Calculated properties

r²SCAN run on cesium tin tribromide [P4/mbm, no. 127] finished: median energy of the optical transitions = 4.285 eV
PBEsol run on Al2 As2 Ga1 P1 [Imm2, no. 44], +6.75% shear strain between [100] and [001] finished: hole mass (harmonic mean over directions) = 0.228 m_e, energy relative to the unstrained cell = 17.26 meV/atom, shear stress = 3.725 GPa